- NbPt12Sn3 [P4/mmm], 119Sn Mössbauer spectrum: r²SCAN mean isomer shift against CaSnO3 or SnO2 1.37 mm/s